- amorphous HfO2 with 6.7×10¹⁴ OH/cm², reaction [C2H4S2]H* + Hf(NMe2)4 → [C2H4S2]Hf(NMe2)3* + HNMe2 (Hf(NMe2)4 = tetrakis(dimethylamido)hafnium) at a full inhibitor layer of 1,2-ethanedithiol (bound by ethanedithiol + OH* → C2H5S2* + H2O; 3.3 per nm²), simulation cell cross-section 1.19 nm²: r2SCAN+rVV10 (remark: not checked against measurements; one patch of a glass that a learned potential made) transition-state energy relative to the separated reactants -0.59 eV, activation barrier from the adsorbed state 0.26 eV, E(adsorbed products) − E(separated reactants) -1.71 eV, reaction energy including product desorption, relative to the separated reactants -0.90 eV
- bare tungsten(110), reaction [C4H9S]* + Mo(NMe2)4 → NMe2* + [C4H9S]Mo(NMe2)3 (Mo(NMe2)4 = tetrakis(dimethylamido)molybdenum) at a full inhibitor layer of butanethiol (bound by BuSH → C4H9S* + ½ H2; 6.1 per nm²), less one molecule per cell,, simulation cell cross-section 1.48 nm²: rev-vdW-DF2//r2SCAN+rVV10 (remark: not checked against measurements; from a constrained structure, not a true saddle; the reference layer relaxed to a lower form) transition-state energy relative to the separated reactants 5.36 eV, activation barrier from the adsorbed state 5.86 eV
- amorphous SiO2 with 4.1 OH per nm², reaction O-H* + HfCp(NMe2)3 → O-Hf(C5H5)(NMe2)2* + HNMe2 (HfCp(NMe2)3 = (cyclopentadienyl)tris(dimethylamido)hafnium) at a full inhibitor layer of (dimethylamino)dimethyl(octyl)silane (bound by SiMe2(nOct)(NMe2) + H* → SiC10H23* + C2H7N; 2.8 per nm²), 1.45 nm² cell: optB88-vdW//r2SCAN+rVV10 (remark: not checked against measurements; from a constrained structure, not a true saddle; one patch of a glass that a learned potential made; the slab has a lower form) transition-state energy relative to the separated reactants 3.50 eV, activation barrier from the adsorbed state 4.94 eV, transition-state destabilization by the inhibitor (positive if raised), inhibited minus uninhibited surface at their respective best sites 5.40 eV
- clean TiN(100), reaction [C4H9S]* + ZrCp(NMe2)3 → NMe2* + [C4H9S]Zr(C5H5)(NMe2)2 (ZrCp(NMe2)3 = (cyclopentadienyl)tris(dimethylamido)zirconium) at a full inhibitor layer of butanethiol (bound by BuSH → C4H9S* + ½ H2; 5.6 per nm²), simulation cell cross-section 1.78 nm²: rev-vdW-DF2//r2SCAN+rVV10 (remark: not checked against measurements; a structure isn't fully relaxed; from a constrained structure, not a true saddle; the reference layer relaxed to a lower form) transition-state energy relative to the separated reactants 7.33 eV, activation barrier from the adsorbed state 7.82 eV
- non-crystalline RuO2 skin on Ru(0001) carrying 3.8 OH groups per nm² (native oxide of ruthenium, modelled), reaction O-H* + CoCp2 → O-Co(C5H5)* + CpH (CoCp2 = bis(cyclopentadienyl)cobalt), simulation cell cross-section 1.57 nm²: r2SCAN+rVV10 (remark: this method missed its lab check on barriers; one patch of a glass that a learned potential made) transition-state energy relative to the separated reactants -0.06 eV
- bare copper(111), reaction AlEt3 → C6H14Al* + H* (by C-H scission; AlEt3 = triethylaluminium) at a full inhibitor layer of butanethiol (bound by BuSH → C4H9S* + ½ H2; 6.1 per nm²), simulation cell cross-section 1.48 nm²: r2SCAN+rVV10 (remark: not checked against measurements; a surface atom is drawn up, over an unknown barrier; from a constrained structure, not a true saddle) transition-state energy relative to the separated reactants 2.63 eV, activation barrier from the adsorbed state 3.12 eV, transition-state destabilization by the inhibitor (positive if raised), inhibited minus uninhibited surface at their respective best sites 3.11 eV
- model native oxide of W: a-WO3, 4.1 OH nm⁻², reaction O-H* + Mo(PhEt)2 → O-Mo(PhEt)(PhEt·H)* (Mo(PhEt)2 = bis(ethylbenzene)molybdenum), simulation cell cross-section 1.46 nm²: rev-vdW-DF2//r2SCAN+rVV10 (remark: r2SCAN+rVV10 missed its lab check on barriers; a lower path may exist; a spin crossing wasn't calculated; one patch of a glass that a learned potential made; the path was followed in a higher electronic state) transition-state energy relative to the separated reactants -0.41 eV
- wurtzite CoO(0001) with 5.7 bridging OH per nm² (a model of cobalt's native oxide), reaction O-H* + Hf(NMe2)4 → O-Hf(NMe2)3* + HNMe2 (Hf(NMe2)4 = tetrakis(dimethylamido)hafnium) at a full inhibitor layer of 3-hexyne (bound by hexyne + H* → C6H11*; 2.8 per nm²), 1.40 nm² cell: optB88-vdW//r2SCAN+rVV10 (remark: not checked against measurements; from a constrained structure, not a true saddle; this method nearly closes the oxide's gap) transition-state energy relative to the separated reactants 3.28 eV, activation barrier from the adsorbed state 4.09 eV
- Ru(0001), with a quarter layer of O in hcp hollows (2×2), reaction MoO2Cl2 → MoO2Cl* + Cl* at a full inhibitor layer of butanethiol (bound by BuSH → C4H9S* + ½ H2; 5.7 per nm²), 1.76 nm² cell: rev-vdW-DF2//r2SCAN+rVV10 (remark: not checked against measurements; from a constrained structure, not a true saddle; the inhibitors move aside, over an unknown barrier; the top may be a constrained point on the way into the layer) transition-state energy relative to the separated reactants 1.42 eV
- bare cobalt(0001), reaction Ru(EtCp)(dmpd) → C14H19Ru* + H* (by C-H scission; Ru(EtCp)(dmpd) = (2,4-dimethylpentadienyl)(ethylcyclopentadienyl)ruthenium), simulation cell cross-section 0.84 nm²: rev-vdW-DF2//r2SCAN+rVV10 (remark: r2SCAN+rVV10 missed its lab check on barriers; crowded by its periodic images; the saddle may be that of another motion) transition-state energy relative to the separated reactants -0.41 eV
- amorphous MoO3 with 4.1 OH per nm² (a model of molybdenum's native oxide), carrying the product of Mo(cht)(CO)3 → Mo(cht)(CO)2* + CO, reaction Mo(cht)(CO)2* + H2 → Mo(cht)(CO)(H2)* + CO, simulation cell cross-section 1.46 nm²: optB88-vdW//r2SCAN+rVV10 (remark: not checked against measurements; from a constrained structure, not a true saddle; one patch of a glass that a learned potential made; the precursor's own reaction is doubtful) transition-state energy relative to the separated reactants 0.57 eV
- bare Mo(110), reaction Si(OH)(OtBu)3 → Si(OtBu)3* + OH* (Si(OH)(OtBu)3 = tris(tert-butoxy)(hydroxy)silane) at a full inhibitor layer of aniline (bound by aniline → C6H6N* + ½ H2; 2.6 per nm²), 1.54 nm² cell: r2SCAN+rVV10 (remark: not checked against measurements; an unconfirmed saddle; the inhibitors move aside, over an unknown barrier) transition-state energy relative to the separated reactants 2.33 eV, activation barrier from the adsorbed state 3.33 eV, transition-state destabilization by the inhibitor (positive if raised), inhibited minus uninhibited surface at their respective best sites 4.23 eV
- amorphous Al2O3 bearing 7.2 fluorine atoms per square nanometer, reaction [C6H6N]H* + Hf(NMe2)4 → [C6H6N]Hf(NMe2)3* + HNMe2 (Hf(NMe2)4 = tetrakis(dimethylamido)hafnium) at a full inhibitor layer of aniline (bound by aniline → aniline*; 0.9 per nm²), simulation cell cross-section 1.11 nm²: ωB97M-V//r2SCAN+rVV10 (remark: not checked against measurements; an unconfirmed saddle; one patch of a glass that a learned potential made; the slab has a lower form) transition-state energy relative to the separated reactants -0.96 eV, activation barrier from the adsorbed state 0.80 eV
- wurtzite-phase ZnO(0001) hydroxylated to a coverage of 5.6 bridge-bonded OH per nm², reaction HfCl4 → HfCl3* + Cl* at a full inhibitor layer of butanethiol (bound by BuSH + OH* → C4H9S* + H2O; 5.5 per nm²), simulation cell cross-section 1.44 nm²: rev-vdW-DF2//r2SCAN+rVV10 (remark: not checked against measurements; a higher saddle may lie on the way; an unconfirmed saddle; other bonds change too; the polar slab has an unscreened field) transition-state energy relative to the separated reactants 2.28 eV, activation barrier from the adsorbed state 2.57 eV
- bare cubic TaN(100), distorted, reaction MoCl5 → MoCl4* + Cl* at a full inhibitor layer of pyridine (bound by pyridine → C5H4N* + ½ H2; 5.2 per nm²), less one molecule per cell,, 1.54 nm² cell: optB88-vdW//r2SCAN+rVV10 (remark: not checked against measurements; its electronic state is in doubt; the ideal slab's distortion is peculiar to this cell; the top may be a constrained point on the way into the layer) transition-state energy relative to the separated reactants -2.05 eV, transition-state destabilization by the inhibitor (positive if raised), inhibited minus uninhibited surface at their respective best sites 4.69 eV
- hydrogen-passivated Si0.5Ge0.5(100)-(2×1) surface with a single H on every dimer atom, reaction Ge-H* + MoF6 → Ge-F* + MoHF5, simulation cell cross-section 1.22 nm²: r2SCAN+rVV10 (remark: this method missed its lab check on barriers; a higher saddle may lie on the way; one random arrangement of the alloy; the path was followed in a higher electronic state) transition-state energy relative to the separated reactants 0.35 eV